Simulation summary

| crystal | symmetry | case | theory | remark | result |
|---|---|---|---|---|---|
| HfSn$_2$SiO$_8$ | Pmmn, No. 59 | - | r2SCAN-L | - | m$_e$* 0.32 m_e |
| Sr$_2$RuAlS$_6$ | Fm-3m, No. 225 | - | PBEsol+DMFT | - | calculated bandgap energy 0.00 eV |
| MoP | P6$_3$/mmc, No. 194 | +2% biaxial strain in the (0001) plane | PET-OMat-S (machine-learned potential) | - | lowest optical-branch frequency at the BZ center (negative for an imaginary mode) 155.9 1/cm |
| ZrSn3S7Te | P3m1 | +1.6% uniaxial strain along [1-100], other dimensions held | HSE06 | - | electronic density of states near the Fermi level (within about 0.4 eV) 0.108 states/eV per atom |
| W$_3$VCrN$_5$ | R3m, No. 160 | - | PBEsol+DMFT | not the ground state | maximum long-time d-shell magnetic moment in the paramagnetic phase 2.748 μ_B; maximum instantaneous local moment of a d shell 2.988 μ_B |
| HfZrTiTe$_6$ | Cm, No. 8 | - | LDA | - | electronic density of states near the Fermi level (within about 0.2 eV) 0.360 states/eV per atom |
| MnCoZn2 | I4/mmm | at 3 GPa | PBEsol | - | electronic density of states near the Fermi level (within about 0.2 eV) 0.556 states/eV per atom; average v$_F$ 4.212 10⁵ m/s; spin polarization near the Fermi level -37.74 %; maximum spin magnetic moment on a single atom 3.167 μ_B; M$_{orb}$ for the most magnetic atomic species 0.015 μ_B |
| TaCrSi$_3$C$_5$ | P3m1, No. 156 | - | PBEsol | - | enthalpy of formation 0.04 eV per atom |